Simulation summary

| Compound | Symmetry | Functional | Result | observed |
|---|---|---|---|---|
| β-AlGaO3 | - | PBE | density 4.611 g/cm³; mean distance to the nearest neighbour 1.820 Å; lattice constant a 12.28 Å; lattice constant b 3.026 Å; lattice constant c 5.765 Å; β of the conventional cell 103.3 ° | - |
| tetragonal AsLi2PZn2 | P-4m2 | PBE | density 4.143 g/cm³; mean distance to the nearest neighbour 2.520 Å; mean distance from As to its 8 nearest neighbours 2.558 Å; mean distance from P to its 8 nearest neighbours 2.514 Å | - |
| hexagonal Cl3CoCs | P6_3/mmc | PBE | density 3.509 g/cm³; mean distance to the nearest neighbour 2.692 Å; lattice constant a 7.401 Å; lattice constant c 5.949 Å; mean distance from Co to its 6 nearest neighbours 2.438 Å | a = 7.19, c = 6.03 Å (hexagonal, CsNiCl3 type) |
| monoclinic Ge2S2SeSn2Te | Pm | rev-vdW-DF2 | density 5.233 g/cm³; mean distance to the nearest neighbour 2.593 Å; lattice constant a 4.650 Å; lattice constant b 3.991 Å; lattice constant c 11.17 Å; β of the conventional cell 90.18 ° | - |
| Sn3SiGe4 | P-43m | PBEsol | density 5.283 g/cm³; mean distance to the nearest neighbour 2.517 Å; lattice constant a 5.963 Å; mean distance from Si to its 4 nearest neighbours 2.449 Å; mean distance from Sn to its 4 nearest neighbours 2.630 Å | - |
| hexagonal Mo3NbS6Se6W2 | P-62m | rev-vdW-DF2 | density 6.768 g/cm³; mean distance to the nearest neighbour 2.480 Å; lattice constant a 5.655 Å; lattice constant c 12.53 Å; mean distance from W to its 6 nearest neighbours 2.425 Å; mean distance from Nb to its 6 nearest neighbours 2.471 Å | - |
| ScAlO3 | R32 | PBE | density 3.858 g/cm³; mean distance to the nearest neighbour 1.973 Å; lattice constant a 5.107 Å; lattice constant c 13.71 Å; mean distance from Al to its 6 nearest neighbours 1.971 Å | ScAlO3 (perovskite, Pnma): density 4.28 g/cm³ |
| monoclinic Au2ClI5Rb2 | Cm | r²SCAN | density 5.147 g/cm³; mean distance to the nearest neighbour 2.769 Å; lattice constant a 13.38 Å; lattice constant b 8.035 Å; lattice constant c 8.630 Å; β of the conventional cell 120.9 ° | - |
| monoclinic C7Ge4Si | Cm | r²SCAN | density 4.668 g/cm³; mean distance to the nearest neighbour 1.745 Å; lattice constant a 13.26 Å; lattice constant b 2.858 Å; lattice constant c 7.697 Å; β of the conventional cell 100.9 ° | - |
| antiperovskite AgMn3N | - | PBE | density 7.408 g/cm³; mean distance to the nearest neighbour 2.169 Å; mean distance from Ag to its 12 nearest neighbours 2.832 Å | - |
| trigonal Ba2O9Sn3Sr | P-3m1 | PBE | density 6.616 g/cm³; mean distance to the nearest neighbour 2.249 Å; lattice constant a 5.890 Å; lattice constant c 7.205 Å; mean distance from Sn to its 6 nearest neighbours 2.082 Å | - |
| TaTiV2Si8 | C222 | PBE | density 5.634 g/cm³; mean distance to the nearest neighbour 2.506 Å; lattice constant a 8.196 Å; lattice constant b 8.522 Å; lattice constant c 4.687 Å; mean distance from Ti to its 10 nearest neighbours 2.630 Å | - |